r2SCAN+rVV10 gives pyrrole adsorbed on hydroxylated anatase TiO2(001), with 4.7 terminal OH per nm² (molecular adsorbate, areal density 0.78 nm⁻²) (remark: the real surface's reconstruction is left out) a deformation energy of the surface of 0.50 eV, a distortion energy of the adsorbate, E_dist,ads of 0.05 eV, an interaction energy of the deformed adsorbate and surface of -1.27 eV and an E_ads,nl (nonlocal dispersion part of the adsorption energy) of -0.36 eV.
r2SCAN+rVV10 predicts that wurtzite GaN with Li on 8.33% of the cation sites and Hf on 16.7% of the cation sites (stress-free, one quasi-random Ga36Hf8Li4N48 cell) has an average AIM (Bader) charge of Ga of 1.65 e, an average AIM (Bader) charge of Hf of 2.33 e, an average AIM (Bader) charge of Li of 0.88 e and an average AIM (Bader) charge of N of -1.70 e.
r2SCAN meta-GGA predicts that slip by 1/2[1-10] on (110) in BAs [F-43m] has a magnitude of the slip vector of 3.383 angstrom.
harmonic transition-state theory on rev-vdW-DF2 predicts that the reaction cyclo[CCCHCHCHCH]* → CCHCHCHCHC* on Ru/Si-terminated CsCl-type RuSi(110) (remark: this method missed its lab check on barriers) has a 200 °C forward rate constant, log10(k/s⁻¹) of 1.2, a 300 °C forward rate constant, log10(k/s⁻¹) of 3.2, a 400 °C forward rate constant, log10(k/s⁻¹) of 4.6 and a common logarithm of the rate constant of the back reaction in s⁻¹ at 300 °C of 8.2.